compound, system, theory, remark, result
Sb(0001) bonded to rhombohedral perovskite-structured LaAlO₃(10−14), -, r2SCAN+rVV10, -, interface distance d_int 2.58 Å
film of Mg₀.₉Sm₀.₁O₁.₀₅ on Si₃Ge, -, r2SCAN with hybrid band edges, a learned potential made the glass; this method failed its lab check; 4f levels left out, conduction band discontinuity (barrier for electrons) 1.698 eV; valence band discontinuity (barrier for holes) 3.036 eV
Al in place of Si at the interface of PdSi(001) on Si(111), 0.65×10¹⁴ per cm², r2SCAN, an idealized interface; this method failed its lab check, solute segregation energy ΔE_seg referenced to a bulk-like site in Si -1.99 eV; energy of segregation to the interface from within PdSi -0.13 eV; change in the conduction-band Schottky barrier with dopant segregation (doped − undoped) 0.02 eV
hydrogen interstitial at the NiGe(212)/Ge(001) interface, areal density 0.78 × 10¹⁴ cm⁻², r2SCAN, the Fermi level reaches a band edge; an idealized interface; this method failed its lab check, change in the conduction-band Schottky barrier with dopant segregation (doped − undoped) -0.04 eV
amorphous HfSiO4 on monolayer WSe2, -, r2SCAN with hybrid band edges, a learned potential made the glass; this method failed its lab check, conduction band discontinuity (barrier for electrons) 1.395 eV; valence band discontinuity (barrier for holes) 4.403 eV
In(101) bonded to rock salt-structured NaF(001), -, r2SCAN+rVV10, this method failed a lab check: a work of adhesion's change between two substrates, interface separation energy 0.28 J/m2; work of adhesion (capped at twice the metal surface energy) 0.28 J/m2; contact angle θ 117 °
MgAg(110) (Pm-3m)/Nb₂O₅(001) (C2/c) junction, -, r2SCAN+rVV10, -, shortest interfacial contact distance 1.93 Å; interface dipole (ID) -1.00 eV
Nb3In on amorphous ZrO2, -, r2SCAN, a learned potential made the glass; this method failed a lab check: effective work function on HfO₂, effective work function 3.990 eV
RuAl(100) (Pm-3m)/ThNiSn(100) (F-43m) junction, -, r2SCAN+rVV10, -, shortest interfacial contact distance 2.43 Å; interface dipole (ID) 0.63 eV
CoSi₂/Si(001) contact with a half-occupied Co interface layer and Ge dopant atoms on interfacial Si sites, areal density 1.69 × 10¹⁴ cm⁻², HSE06, an idealized interface; the same calculation in r2SCAN failed its lab check, change in the conduction-band Schottky barrier with dopant segregation (doped − undoped) -0.01 eV
PtSn2 on 4H-SiC(0001), -, r2SCAN, -, interfacial energy per unit area (γ_int) 1.52 J/m2
AuSn(10-10) (P6₃/mmc)/Bi₂MoO₆(110) (Pca2₁) junction, -, r2SCAN+rVV10, -, shortest interfacial contact distance 2.12 Å; interface dipole (ID) 0.32 eV
Fm-3m Ir(111) on P-3m1 SrMg2Bi2(0001), -, r2SCAN+rVV10, -, shortest interfacial contact distance 2.66 Å; interface dipole (ID) 2.53 eV
"crystalline VWC₂/ZrO₂, interfacial oxygen 4.5 nm⁻²", -, r2SCAN with HSE06 band edges, a learned potential made the glass; doubtful, barrier height Φ_Bp 3.819 eV
Se in place of N at the interface of Pt(311) on GaN(10-10), 2.02×10¹⁴ per cm², r2SCAN, a lone dopant may differ; an idealized interface; this method failed its lab check on Si and Ge, "barrier height for electrons (Φ_B,n) 0.88 eV; Schottky barrier height to p-type material, φ_Bp 1.48 eV"
I41/amd Sn(110) on R-3m ScAlCO(01-12), -, r2SCAN+rVV10, -, shortest interfacial contact distance 2.29 Å; interface dipole (ID) 1.46 eV
bilayer with MoTeSe on top of HfSe₂, -, r2SCAN+rVV10, -, interface binding energy 15.48 meV Å⁻²; vertical distance between the layers 3.481 Å; interfacial dipole shift -0.023 eV
FeB4 on c-BN(110), -, r2SCAN with HSE06 band edges, this method failed its lab check, barrier height Φ_Bn 2.93 eV; barrier height Φ_Bp 2.85 eV
W(111) (Im-3m)/MoSe₂(0001) (P6₃/mmc) junction, -, r2SCAN+rVV10, -, shortest interfacial contact distance 2.51 Å; interface dipole (ID) -0.41 eV
Fd-3m YIr2(100) on Fm-3m ZrN(100), -, r2SCAN+rVV10, -, work of separation per unit area 2.74 J/m2; shortest interfacial contact distance 2.11 Å; contact potential V_c 2.73 eV
Os/AlSb(110) metal-semiconductor junction, -, r2SCAN with HSE06 band edges, this method failed a lab check: a barrier's change between two contacts on one III–V crystal; this method failed a lab check: a barrier's change between two nitrides or other such compounds on Si or Ge, barrier height Φ_Bn 0.81 eV; barrier height Φ_Bp 0.76 eV
"BaZrO₃/Ba₀.₅Pb₀.₅SnO₃ heterojunction, pseudomorphic on Ba₀.₅Pb₀.₅SnO₃(001)", -, a dielectric-dependent hybrid+SOC, -, valence band offset of BaZrO₃ with respect to Ba₀.₅Pb₀.₅SnO₃ -0.256 eV; computed bandgap of BaZrO₃ 5.289 eV; computed bandgap of Ba₀.₅Pb₀.₅SnO₃ 3.025 eV
Ru₃Zn/Al₂O₃, -, r2SCAN, a learned potential made the glass; this method failed a lab check: effective work function on HfO₂, effective work function 4.345 eV
GaSe(0001) (P6₃/mmc)/Bi₂O₂Se(101) (I4/mmm) junction, -, r2SCAN+rVV10, -, work of separation per unit area 0.27 J/m2; shortest interfacial contact distance 3.36 Å; interface dipole (ID) 0.01 eV
VPt/4H-SiC(000-1) metal-semiconductor junction, -, r2SCAN with HSE06 band edges, this method failed its lab check, barrier height Φ_Bn 1.14 eV; barrier height Φ_Bp 2.00 eV
"β-(Al₀.₃₇₅Ga₀.₆₂₅)₂O₃/β-Al₁.₅In₀.₂₅Ga₀.₂₅O₃ heterojunction, pseudomorphic on β-Ga₂O₃(001)", -, a dielectric-dependent hybrid+SOC, -, conduction band offset of β-Al1.5In0.25Ga0.25O3 with respect to β-(Al0.375Ga0.625)2O3 0.240 eV; computed bandgap of β-(Al0.375Ga0.625)2O3 5.714 eV; computed bandgap of β-Al₁.₅In₀.₂₅Ga₀.₂₅O₃ 6.210 eV
YSi₂(001) (I4₁/amd)/LiI(100) (Fm-3m) junction, -, r2SCAN+rVV10, this method failed a lab check: work of separation, work of separation per unit area 0.24 J/m2
La₂Zr₂O₇(110) (Fd-3m) on a RbO(011) (Immm) substrate, -, r2SCAN+rVV10 with HSE06 band edges, -, valence band offset of La₂Zr₂O₇ with respect to RbO -2.32 eV; conduction band offset of La₂Zr₂O₇ with respect to RbO -0.27 eV
TiRe(110) (Pm-3m)/SrBiO₃(10-1) (P2₁/c), -, r2SCAN+rVV10 with HSE06 band edges, this method failed a lab check: a barrier's change between two metals on one substrate, barrier height Φ_Bn -0.21 eV; barrier height Φ_Bp 1.30 eV
Sn(100) bonded to rock salt-structured LiCl(110), -, r2SCAN+rVV10 with HSE06 band edges, -, barrier height Φ_Bn 4.06 eV
P6/mmm YSi2(11-20) on R-3m CuGaO2(01-12), -, r2SCAN+rVV10 with HSE06 band edges, this method failed a lab check: a barrier's change between two metals on one substrate, barrier height Φ_Bn 0.54 eV; barrier height Φ_Bp 1.90 eV
SnO₂(101) (P4₂/mnm)/Mg₂SiO₄(100) (Pnma) junction, -, r2SCAN+rVV10, -, work of separation per unit area 1.83 J/m2; shortest interfacial contact distance 1.96 Å; interface dipole (ID) 2.20 eV